crystal & symmetry & case & observed & theory & theoretical energy band gap [eV] \\
\hline
cubic aluminum antimonide & - & +1.6% [110] uniaxial strain & unstrained AlSb (zincblende, F-43m): band gap 1.65 eV & PBE0 & 2.32 \\
monoclinic GaAlAs2 & #8 & atomic ordering with R3m symmetry & - & HSE06@PBE & 1.36 \\
monoclinic In4P3As & #8 & - & - & GW (G₀W₀@PBE) & 0.86 \\
monoclinic BaPI & #9 & biaxially strained by +2.4% in the (010) plane, cell otherwise fixed & - & GLLB-SC & 1.16 \\
monoclinic CoSb2 & P21/c & +1% biaxial strain in the (001) plane & unstrained CoSb2 (P21/c): band gap 0.17 eV (thermal gap) & DFT-PBE & 0.00 \\
tetragonal NaMnVF6 & #102 & - & - & LAK & 0.89 \\
cubic In4SbN3 & #215 & - & - & r²SCAN+D3(BJ)-ATM & 0.00 \\
orthorhombic Al2O3 (alumina) & #36 & - & Al2O3 (phase not stated): band gap 8.8 eV (direct) & RPBE & 4.48 \\